r2SCAN+rVV10 run on HgZnS2 in P-4m2 finished: lattice thermal conductivity in its best direction at 300 K by the Boltzmann equation in r2SCAN = 2.72 W/(m K)
Boltzmann equation in r2SCAN, with Rb's mass set to 23 run on Rb3Ag3P2 in R-3m, temperature: 300, mass of: Rb, mass: 23.0 finished: mean lattice thermal conductivity at 300 K by the Boltzmann equation in r2SCAN, with one element's mass changed = 0.85 W/(m K), lattice thermal conductivity in its best direction at 300 K by the Boltzmann equation in r2SCAN, with one element's mass changed = 0.89 W/(m K), lattice thermal conductivity in its worst direction at 300 K by the Boltzmann equation in r2SCAN, with one element's mass changed = 0.77 W/(m K), ratio of the best direction's lattice thermal conductivity to the worst's at 300 K by the Boltzmann equation in r2SCAN, with one element's mass changed = 1.16, mean lattice thermal conductivity with one isotope of each element at 300 K by the Boltzmann equation in r2SCAN, with one element's mass changed = 0.85 W/(m K), mean width of the phonons, as a share of their frequency, at 300 K by the Boltzmann equation in r2SCAN, with one element's mass changed = 4.29 %